With r²SCAN+rVV10, we obtain for non-polar orthorhombic HfO2 (space group Pbcn) doped with 6.25 cat.% Nd and charge-balanced by oxygen vacancies on 1.56% of oxygen sites (Hf30Nd2O63 SQS supercell, one configuration, matched to the polar phase's (111) plane at +2% biaxial strain, own lowest-energy orientation) an effective coordination number (ECN) of Nd of 6.4, a mean bond distance of Nd to its bonded neighbours of 2.365 Å, an effective coordination number (ECN) of Hf of 5.8, a mean bond distance of Hf to its bonded neighbours of 2.095 Å, an effective coordination number (ECN) of O of 2.9 and a mean bond distance of O to its bonded neighbours of 2.104 Å.